Computed values

Fm-3m Co(111) on R-3m Sb2Te3(0001); r²SCAN+rVV10 (remark: this method failed a lab check: work of separation); work of separation 1.36 J/m²
L-Mg2NF(001) on a rhombohedral Ba3As2O8(0001) substrate; r²SCAN+rVV10; work of separation 0.58 J/m²; shortest distance across 2.12 Å; interface dipole 1.71 eV
trigonal Te(10-10) on a tetragonal BaTiO3(210) substrate; r²SCAN+rVV10; work of separation 0.55 J/m²; shortest distance across 2.02 Å; interface dipole 1.66 eV
Ni(001)/KBr(110) interface; r²SCAN+rVV10 (remark: this method failed a lab check: a work of adhesion's change between two substrates); work of separation 0.66 J/m²; work of adhesion (at most twice the metal's surface energy) 0.66 J/m²; contact angle 141 degrees